{"compound": "1T-PtSe2", "space_group": "P-3m1", "system": "Nb substituting for Pt, under +1.5% of biaxial strain in the (0001) plane, 1 in 9", "method": "rev-vdW-DF2", "density of states N(E) averaged over approximately EF ± 0.4 eV [states/eV per atom]": 0.343}
{"compound": "Al2 As1 Ga1 P2(11-20)", "space_group": "P3m1, no. 156", "system": "3.9 Å thin film", "method": "HSE06@PBE", "calculated bandgap [eV]": 2.84}
{"compound": "ordered In0.25Ga0.75Te0.5Se0.5", "space_group": "P3m1, no. 156", "system": "substitutional Sn impurity at the Ga site (Sn_Ga) (next to 1 Ga and 3 Se), on 1 of 12 sublattice sites", "method": "PBE+D3(BJ)", "remark": "doubtful", "substitutional energy [eV]": 0.93}
{"compound": "Hf2 Ni2 Pb1 Si1", "space_group": "P-4m2, no. 115", "method": "PW91", "V/N [Å³ per atom]": 18.0}